{"formula": "initially clean Mo(100) with 7.6 F atoms added per nm²", "case": "recoil ejection of MoF from the surface, MoF with its shared ligands kicked outward normal to the surface, its Mo bonded to 9 surface Mo and 1 surface F atoms, its F atoms making 1 bonds to surface Mo, Mo 1.52 Å under the uppermost atom, 0.79 nm², 0 K, one run at 8.575 eV recoil", "xc": "r2SCAN molecular dynamics", "net spin moment inside the atomic spheres of the MoF at 15.12 fs [μ_B]": 1.57, "net spin moment inside the atomic spheres of the MoF at 32.21 fs [μ_B]": 2.79, "net spin moment inside the atomic spheres of the MoF at 51.55 fs [μ_B]": 3.34, "net spin moment inside the atomic spheres of the MoF at 74.42 fs [μ_B]": 3.70, "net spin moment inside the atomic spheres of the MoF at 100.57 fs [μ_B]": 3.76, "net spin moment inside the atomic spheres of the MoF at 129.99 fs [μ_B]": 3.90}